| Crystal | Functional | Remark | Static dielectric constant |
|---|---|---|---|
| amorphous In52Sn36Ge12 oxide | DFT (r2SCAN) | a learned potential made the glass | 14.9 |
| non-crystalline (ZnO)0.647(In2O3)0.102(Ga2O3)0.096(SnO2)0.156 | DFT (r2SCAN) | a learned potential made the glass | 13.7 |
| non-crystalline (B2O3)0.489(SiO2)0.473(Al2O3)0.038 | DFT (r2SCAN) | a learned potential made the glass | 3.69 |
| non-crystalline (ZrO2)0.675(La2O3)0.205(TiO2)0.12 | DFT (r2SCAN) | a learned potential made the glass | 23.1 |